Simulation summary

## cubic PaInO$_{3}$ (Pm$\bar{3}$m)
r²SCANh, of the electrons alone, at long wavelengths results
birefringence: 0.000
refractive index: 2.424